Computed values

## MgO in Fm-3m, #225, -2.4% biaxial strain in the (001) plane
GW (G0W0@LDA) results
calculated smallest direct gap: 7.504 eV
measured: unstrained MgO (rock-salt, Fm-3m): band gap = 7.8 eV (approximate)

## IrAl3 in R-3m, #166, -2.4% uniaxial strain along [1-100], other dimensions held
DFT (LDA) results
remark: doubtful
mean Fermi velocity: 6.504 10⁵ m/s